DFT results

compound, symmetry, case, method, remark, result
TaWIrNi5, Amm2, -, r2SCAN meta-GGA, -, density of states within about 0.2 eV of the Fermi energy 0.632 states/eV per atom
BaTiS4, C2/c, -1% biaxial strain in the (100) plane, DFT (PBEsol), -, E_strain 1.380 meV per atom; average in-plane stress (tensile positive) -0.774 GPa
Nb3Mo3Ni2, P4mm, -, HSE06 hybrid DFT, -, calculated band gap 0.00 eV
triclinic C16H10O4S10, No. 2, -, HSE06+D3(BJ), -, calculated band gap 1.42 eV
orthorhombic K2SiAs2, No. 72, -, HSE06 hybrid DFT, -, calculated band gap 1.73 eV
tetragonal AgAuGaBO4, No. 82, -, r2SCAN meta-GGA, -, V/N 11.4 Å3/atom
Ir2CoAl4, P4/mmm, -, PBEsol+SOC, -, net magnetization 0.07 Bohr magnetons per atom
cubic Y-Pd compound YPd2, No. 227, -, DFT (PBEsol), doubtful: two programs disagree under PBEsol, formation energy -0.81 eV per atom